Computed values

Compound	Case	Theory	Remark	Transition-state energy relative to the unreconstructed defect for migration perpendicular to [010] [eV]
Ta atom adsorbed on Si-terminated C40-TaSi$_2$(10$\bar{1}$2)	without reconstruction, thermodynamically most stable termination	RPBE	the same calculation in r2SCAN missed its lab check on pure metals' adatoms; its lowest form is Ta on Si's site plus Si adatom; a lower path may exist; uses lower magnetic states in which it wasn't relaxed; this ideal face wouldn't be stable in equilibrium	2.05